crystal  symmetry  case  method  remark  result
LaNiC  P42/mmc  (113) face, non-spin-polarized  r²SCAN  -  surface formation energy 1.54 J/m2
Tl2In4Ga4Te19  P-4  -  HSE  -  calculated minimum direct band gap 1.56 eV
V6MnFe3  R-3m  -  r²SCAN  -  enthalpy of formation -0.06 eV per atom
TaWSi4  P4/nmm  (203) face  r²SCAN  -  E_vac − EF 4.95 eV
CuZnO2  P42/mmc  -  r2SCAN+U  -  calculated band gap 1.68 eV
KMo3S3  P63/m  -  r²SCAN  -  volume 21.4 A^3/atom
Rb4Al2O5  P21/c  -  r²SCAN  -  enthalpy of formation -2.33 eV per atom
Cu2BeSnTe4  I-4  -  r2SCAN+rVV10  -  K0 57 GPa
(NH4)4NbW3O12  I-4m2  -  r2SCAN, from the optical spectrum  -  Drude plasma frequency 4.55 eV
TiNbCd2  P4mm  -  r²SCAN  the magnetic order is undecided  maximum atomic magnetic moment μ_max 0.66 μB; net magnetization 0.11 T; absolute DOS spin polarization at EF 35 %; energy gain of the FM state over the most stable alternative spin configuration 0.0 meV per magnetic atom
Na3SnBi2  Cmcm  -  r2SCAN+rVV10  -  polarization-dependent reflectance difference (1064 nm) 43 points
Ag6Sn  R-3m  -  r²SCAN  -  density 9.97 g cm⁻³; energy relative to the most stable decomposition products 37 meV/atom; E_coh per atom 2.89 eV per atom; DOS at EF 0.25 per eV per atom